Simulation summary

Formula & Space group & Case & Method & Remark & Result \\
\hline
In$_{2}$SbTe & P4/mmm & - & LDA & - & N(E) within ~0.2 eV of E$_{F}$ 0.321 states/eV per atom; mean Fermi velocity ⟨v$_{F}$⟩ 10.38 10⁵ m/s \\
ordered Hf$_{0.8}$Zr$_{0.2}$ & I4/m & lattice fixed to that of Sc$_{4}$Zr & BEEF-vdW & - & N(E) within ~0.2 eV of E$_{F}$ 1.558 states/eV per atom \\
CdAlB4 & Immm & on the lattice of MgAlB4 & HSE06 & - & N(E) within ~0.2 eV of E$_{F}$ 0.107 states/eV per atom \\
AlRuAs & P4/nmm & lattice fixed to that of MgRuAs & r2SCAN+SOC & - & N(E) within ~0.2 eV of E$_{F}$ 0.233 states/eV per atom \\
CaZr2Ir2 & I4/mmm & +3% biaxial strain in the (001) plane, other dimensions held & LAK & - & N(E) within ~0.2 eV of E$_{F}$ 0.761 states/eV per atom; strain energy E$_{s}$ 30.17 meV per atom; mean in-plane stress σ$_{∥}$ (positive = tensile) 6.522 GPa \\
Y$_{2}$Ir$_{2}$In & Immm & (100) plane strained biaxially by -1.5% & SCAN & - & N(E) within ~0.2 eV of E$_{F}$ 0.660 states/eV per atom \\
CrIr$_{3}$ & Pm-3m & uniaxial strain ∥ [111]: +3%, transverse dimensions constant & SCAN & - & N(E) within ~0.2 eV of E$_{F}$ 0.696 states/eV per atom; mean Fermi velocity ⟨v$_{F}$⟩ 5.677 10⁵ m/s; electron spin polarization in an energy window around E$_{F}$ 38.43 %; max. atomic spin moment m$_{s}$ 2.429 μB \\
WZrO$_{4}$ & Imm2 & - & r²SCAN & - & N(E) within ~0.2 eV of E$_{F}$ 0.573 states/eV per atom \\
FeSi2 & P4/mmm & -0.8% biaxial strain in the (001) plane & SG4 & - & N(E) within ~0.2 eV of E$_{F}$ 0.384 states/eV per atom; mean Fermi velocity ⟨v$_{F}$⟩ 2.653 10⁵ m/s; strain energy E$_{s}$ 2.052 meV per atom; mean in-plane stress σ$_{∥}$ (positive = tensile) -3.400 GPa \\
YAl & Cmcm & - & HSE06 & doubtful: it relaxed to a cell whose proportions differ from the given one's by over 8% & N(E) within ~0.2 eV of E$_{F}$ 0.788 states/eV per atom; mean Fermi velocity ⟨v$_{F}$⟩ 3.852 10⁵ m/s \\
Ta$_{2}$WTi$_{3}$ & Amm2 & - & rVV10 & - & N(E) within ~0.2 eV of E$_{F}$ 1.385 states/eV per atom \\
Mg$_{2}$La$_{2}$Pd & I4/mmm & (001) plane strained biaxially by -1.5% & HSE06 & - & N(E) within ~0.2 eV of E$_{F}$ 0.700 states/eV per atom; mean in-plane stress σ$_{∥}$ (positive = tensile) -1.003 GPa \\
Ti$_{2}$CuPtGa$_{2}$ & P-6m2 & - & r²SCAN & - & N(E) within ~0.2 eV of E$_{F}$ 0.747 states/eV per atom; ħω_p (directional average) 4.581 eV; ω$_{p}$ (basal plane) 3.198 eV; Drude plasma energy ħω_p along the c axis 6.520 eV; direction-averaged resistivity scaling figure of merit (ρ$_{0λ}$) 9.429 10⁻¹⁶ Ω m²; basal-plane ρλ 18.89 10⁻¹⁶ Ω m² \\
MoV$_{3}$C$_{4}$ & Pmm2 & - & HSE06 & - & N(E) within ~0.2 eV of E$_{F}$ 0.449 states/eV per atom \\
Ga$_{2}$Al$_{2}$N$_{3}$As & P3m1 & (0001) plane strained biaxially by +3% & LDA & - & N(E) within ~0.2 eV of E$_{F}$ 0.084 states/eV per atom \\
Pd$_{2}$Pt$_{2}$Al & C2/m & - & optB88-vdW & - & N(E) within ~0.2 eV of E$_{F}$ 0.787 states/eV per atom \\
NbP$_{2}$ (niobium diphosphide) & P6/mmm & - & vdW-DF3-opt2 & - & N(E) within ~0.2 eV of E$_{F}$ 0.673 states/eV per atom; mean Fermi velocity ⟨v$_{F}$⟩ 6.392 10⁵ m/s \\
SrYGa & I4/mmm & - & r2SCAN+SOC & - & N(E) within ~0.2 eV of E$_{F}$ 0.265 states/eV per atom \\
CsCl-type ScZn & - & - & r2SCAN+SOC & - & N(E) within ~0.2 eV of E$_{F}$ 0.766 states/eV per atom \\
CaHfSb2 & R3m & - & LAK & - & N(E) within ~0.2 eV of E$_{F}$ 0.224 states/eV per atom; mean Fermi velocity ⟨v$_{F}$⟩ 5.756 10⁵ m/s \\
HfNb2CN2 & I4mm & - & HSE12s+SOC & - & N(E) within ~0.2 eV of E$_{F}$ 0.243 states/eV per atom \\
Sc$_{3}$Pt$_{2}$ & P-3m1 & - & r²SCAN & - & N(E) within ~0.2 eV of E$_{F}$ 0.491 states/eV per atom; ħω_p (directional average) 3.889 eV; ω$_{p}$ (basal plane) 3.796 eV; Drude plasma energy ħω_p along the c axis 4.069 eV; direction-averaged resistivity scaling figure of merit (ρ$_{0λ}$) 16.58 10⁻¹⁶ Ω m²; basal-plane ρλ 17.10 10⁻¹⁶ Ω m² \\
1T-VS2 & P-3m1 & +1.2% uniaxial strain along [11-20] & LDA & - & N(E) within ~0.2 eV of E$_{F}$ 0.675 states/eV per atom; mean Fermi velocity ⟨v$_{F}$⟩ 3.461 10⁵ m/s; max. atomic spin moment m$_{s}$ 0.000 μB \\
SnGe & P-3m1 & - & PBEsol & - & N(E) within ~0.2 eV of E$_{F}$ 0.242 states/eV per atom; mean Fermi velocity ⟨v$_{F}$⟩ 4.485 10⁵ m/s \\